Calculated properties

Task: estimate the r²SCAN result for an O atom (bonded to 3 Ga; 3.89 Å from the defect) at interstitial H (charge -1; as H on metal; nearest metals Ga at 1.6 Å, Ga at 2.9 Å, In at 3.4 Å, In at 3.4 Å and Ga at 3.5 Å) in amorphous In-Ga mixed oxide with a molar In-to-Ga ratio of 1:5 (remark: such values missed their lab check; a learned potential made the glass; usually not the lowest form at this charge).
Answer: quadrupole coupling C_Q of ¹⁷O 5.26 MHz and field-gradient asymmetry η 0.29

Q: What does HISS give for O_i near the a-Al2O3/a-InGaZn4O7 interface (0.1 Å into the amorphous Al2O3 from interface 1, bonded to 2 O at charge +2, bonded to 2 Al + 3 Zn at charge -2) (remark: one site in one model; a metastable level in HSE06; includes a wider rearrangement of the stack; the defect moves or rebonds away from this site; not converged with the cell's size; the same calculation in HSE06 missed its lab check)?
A: The transition level above valence band of amorphous InGaZn4O7 (-1/-2) is 1.46 eV.

Task: estimate the HSE06 on r²SCAN geometries result for a Ga atom (bonded to 4 O at 1.81 to 1.99 Å) in amorphous multicomponent oxide with In, Ga and Zn cations in a mole ratio of 3:2:1 (defect-free, quenched sample 3) (remark: such values missed their lab check; a learned potential made the glass).
Answer: quadrupole coupling C_Q of ⁷¹Ga -30.1 MHz

Task: estimate the LC-ωPBE-D3(BJ)/SMD//B3LYP-D4 result for Si–Si bond breaking by F⁻ attack on SiF3-SiH2SiH3 in water (cluster model for Si) (3 further explicit waters, etchant at 1 mol/L, associative path) (remark: this method missed its lab check).
Answer: Gibbs energy of the product complex relative to the separated reactants (25 °C) -114.6 kJ/mol

Q: What does DD-r²SCAN + one-dimensional multiphonon theory with HSE06 coupling give for a substitutional O impurity at the N site in wurtzite AlN (net spin 1 μB at charge 0 and 0 μB at charge -1) (remark: one charge is never the lowest (negative U); one vibration describes it poorly; such values missed their lab check badly, and real capture can be far faster)?
A: The direct multiphonon capture cross-section at 300 K (electron capture at charge 0) is 1.3e-14 cm².

Q: What does r²SCAN give for an O atom (bonded to 4 Zn; 3.08 Å from the defect) at interstitial H (charge -1; as a hydroxyl; nearest metals Zn at 2.0 Å, Zn at 2.3 Å, Zn at 2.5 Å, Zn at 2.5 Å and Zn at 2.8 Å) in amorphous In-Zn mixed oxide with a molar In-to-Zn ratio of 1:5 (remark: such values missed their lab check; a learned potential made the glass; it may ionize in a larger cell; metals trap two of the electrons, and in HSE06 such forms are almost never as stable as charge +1)?
A: The quadrupole coupling C_Q of ¹⁷O is 3.23 MHz and the field-gradient asymmetry η is 0.29.

Q: What does r²SCAN molecular dynamics give for the recoil ejection of Si(CH3) from the surface of amorphous SiO2 with 4.1 Si-CH3 per nm² (kick along the outward normal to the group Si(CH3) as a whole, which has 3 Si-O bonds to the surface and whose Si lies 2.25 Å below the highest atom, 1.45 nm² cell at 0 K, one trajectory after a recoil of 30.63 eV, the departing fragment being the kicked atoms with any ligands that hung on them, less any that have broken away) (remark: a learned potential made the glass)?
A: The rise of the departing fragment (at 42.14 fs) is 3.51 Å.

Task: estimate the TASK result for a vacant O site with NH introduced, near the interface of amorphous Al2O3 on amorphous SiO2 (1.2 Å into the amorphous Al2O3 from interface 1) (remark: one site in one model; one charge is only metastable; the passivant doesn't stay bonded at the defect; an unsure charge correction; the same calculation in HSE06 missed its lab check).
Answer: transition level above valence band of amorphous Al2O3 (+4/+3) -1.06 eV

Q: What does ωB97M-V//ωB97X-D3(BJ) give for the gas-phase ligand exchange Rh(acac)(cod) + BCl3 → Rh(cod)Cl + BCl2OC(CH3)(CHC(CH3)(O)) (acac: acetylacetonate, cod: 1,5-cyclooctadiene)?
A: The Eckart tunneling factor at the highest transition state (100 °C) is 1, the Eckart tunneling factor at the highest transition state (200 °C) is 1, the Eckart tunneling factor at the highest transition state (300 °C) is 1 and the Eckart tunneling factor at the highest transition state (400 °C) is 1.

Q: What does r²SCAN ΔSCF on r²SCAN+rVV10 geometries give for an As atom (bonded to 3 H, and to Hf of the surface) of intact adsorbed AsH3 on aminated monoclinic HfO2(001), with 3.8 bridging NH2 and 3.8 bridging OH per nm² (coverage 0.95 per nm²) (remark: not checked against measurements; the surface is metastable, as it has a lower form)?
A: The core-level As 3d5/2 binding-energy shift (relative to As bonded to 3 H in gaseous AsH3) is -1.09 eV, the initial-state part of the As 3d5/2 shift (relative to As bonded to 3 H in gaseous AsH3) is 0.47 eV and the final-state (screening) part of the As 3d5/2 shift (relative to As bonded to 3 H in gaseous AsH3) is -1.56 eV.

Task: estimate the r²SCAN result for Ga_Si point defect close to the interface of amorphous SiO2 on amorphous InGaZnO4 (5.7 Å into the amorphous SiO2 from interface 2, at a site bonded to 4 O, Fermi level at the VBM of amorphous InGaZnO4, against α-Ga and Si) (remark: one site in one model; not checked against measurements).
Answer: formation energy (charge +1) 5.58 eV, formation energy (charge 0) 5.90 eV and formation energy (charge -1) 6.12 eV

Q: What does r²SCAN with HSE06 band edges give for a substitutional In impurity at the Zn site in cubic ordered Mg0.125Zn0.875Se (F-43m, No. 216) (an ordered alloy, on the 4b site with 4 Se neighbours at a mean 2.47 Å, in the growth that favours it most, with chemical potentials relative to the elements of 0 eV for In and -0.34 eV for Zn) (remark: not checked against measurements)?
A: The formation energy with Fermi level at valence band top (charge +1) is -1.25 eV, the formation energy with Fermi level at valence band top (charge -1) is 3.96 eV and the formation energy with Fermi level in mid gap is 0.00 eV.

Q: What does r²SCAN give for a Zn atom (bonded to 4 O; 2.74 Å from the defect) at an O vacancy holding one H (charge +1; as H on metal; the missing O was bonded to 1 In and 3 Zn; nearest metals Zn at 1.7 Å, In at 1.9 Å, Zn at 2.2 Å, Zn at 2.7 Å and In at 3.3 Å) in amorphous In-Zn mixed oxide with a molar In-to-Zn ratio of 1:2 (remark: such values missed their lab check; a learned potential made the glass)?
A: The quadrupole coupling C_Q of ⁶⁷Zn is 25.6 MHz and the field-gradient asymmetry η is 0.43.

Task: estimate the r²SCAN on HSE06 geometries result for a substitutional Mg dopant adjacent to a substitutional S dopant in cubic C (Fd-3m, No. 227) (charge +1, spin 1/2, about C3v symmetry, nucleus: C with 4 C at 1.50 to 1.55 Å, 2.4 Å from the atom with the most spin, mean of 3 alike) (remark: in a test radical the isotropic part was over 25% off the all-electron value).
Answer: isotropic ¹³C hyperfine coupling a 5.82 MHz and axial ¹³C hyperfine coupling b (A∥ = a + 2b) 1.62 MHz

Task: estimate the HSE06 on r²SCAN+rVV10 geometries result for antipolar Pbca-ZrO2 with 6.25% of the host cations replaced by barium and 3.12% of the oxygen sites left vacant to compensate (clamped to the polar phase's (111) plane at +2% biaxial strain, in its own lowest orientation, one quasi-random Zr30Ba2O62 cell) (remark: not checked against measurements).
Answer: computed band gap (counting any defect levels) 5.27 eV

Q: What does rev-vdW-DF2 give for CH3CH2OH* on Ir(111) at an acac precoverage of 3.1 nm⁻² (1.61 nm² cell, acac: acetylacetonate) (remark: this method missed its lab check on clean surfaces; the layer has a lower arrangement that the search missed; the search may have missed a lower arrangement of the layer)?
A: The adsorption energy (negative if bound) is -0.49 eV.

Q: What does GGA-PBEsol give for antipolar orthorhombic (Pbca) Hf0.25Zr0.75O2 with Gd on 6.25% of the cation sites and compensating vacancies on 1.56% of the O sites (stress-free, one quasi-random Zr23Hf7Gd2O63 cell) (remark: not checked against measurements; 4f levels left out)?
A: The computed band gap (counting any defect levels) is 3.51 eV.

Task: estimate the r²SCAN molecular dynamics result for one impact of a neutral 50 eV Ar atom on clean (100) surface of TiN (incident along the normal, on a line that passes 1.08 Å from N at the top and 1.12 Å from Ti 0.2 Å below the top, slab at 0 K, depths below the host's highest atom, negative above it) (remark: one trajectory, not a mean).
Answer: gain in potential energy (at 0.8 fs) -0.03 eV, gain in potential energy (at 5 fs) -0.03 eV, gain in potential energy (at 9.2 fs) 0.18 eV, gain in potential energy (at 13.4 fs) 1.74 eV, gain in potential energy (at 17.8 fs) 9.00 eV and gain in potential energy (at 22.9 fs) 23.13 eV

Q: What does r²SCAN-D4//ωB97X-D3(BJ) give for Cl⁺ fragment ion production via e⁻ + ScCl2(NiPr2) → ScCl(NiPr2) + Cl⁺ + 2e⁻ in the gas phase (remark: not checked against measurements)?
A: The thermochemical threshold energy at 0 K is 18.39 eV.

Task: estimate the binary-encounter-Bethe (BEB) theory on G0W0 levels//ωB97X-D3(BJ) result for gaseous Ta(NEt)Cl3 (name: trichloro(ethylimido)tantalum) (remark: not checked against measurements).
Answer: peak total electron-impact ionization cross section 22.4 Å² and electron energy at the peak of the ionization cross section 71 eV

Task: estimate the transition-state theory on RPBE//r²SCAN+rVV10 result for the reaction WCl4* → WCl3* + Cl* (further dissociation; following WCl5 → WCl4* + Cl*; the grafted W is bonded to four Rh of the surface) on bare Rh(111) (0.99 nm² cell) (remark: not checked against measurements; its electronic state is in doubt; r2SCAN+rVV10's magnetism here may be an artefact).
Answer: log10 of the rate constant of crossing the barrier in s⁻¹ (100 °C) 9.1, log10 of the rate constant of crossing the barrier in s⁻¹ (200 °C) 9.9, log10 of the rate constant of crossing the barrier in s⁻¹ (300 °C) 10.4 and log10 of the rate constant of crossing the barrier in s⁻¹ (400 °C) 10.7

Task: estimate the r²SCAN with HSE06 band edges result for an interstitial Si atom in luzonite Ga0.75Al0.25As (an ordered alloy, in the growth that favours it most, with chemical potentials relative to the elements of 0 eV for Si) (remark: a lower state may be missing; not checked against measurements).
Answer: formation energy with Fermi level at valence band top (charge +2) 2.49 eV, formation energy with Fermi level at valence band top (charge +1) 3.48 eV, formation energy with Fermi level at valence band top (charge 0) 4.20 eV, formation energy with Fermi level at valence band top (charge -1) 5.77 eV, formation energy with Fermi level at valence band top (charge -2) 7.34 eV and formation energy with Fermi level in mid gap 4.17 eV

Q: What does r²SCAN+rVV10 give for monolayer puckered SnS (free-standing) containing Al_Sn (remark: a lower bound, as the guest's own compounds aren't counted; not checked against measurements)?
A: The formation energy when neutral (Sn-rich, with Al from fcc Al) is -0.36 eV and the formation energy when neutral (S-rich, with Al from fcc Al) is -1.13 eV.

Task: estimate the r²SCAN+rVV10//rev-vdW-DF2 result for SiH3N(CH3)2 adsorbed on Ni/Si-terminated NiSi(111) precovered with 1.9 Me-amd per nm² (1.54 nm² cell, Me-amd: N,N'-dimethylacetamidinate) (remark: the same calculation in rev-vdW-DF2 missed its lab check on clean surfaces; the layer rearranges into a higher form than its reference, and a lower one may exist; an adsorbed state may be short-lived; it may split as it lands; the search may have missed a lower arrangement of the layer; the clean surface's cell may differ in width; it binds differently on the clean surface).
Answer: change in adsorption energy from the clean surface (positive if weaker) 0.23 eV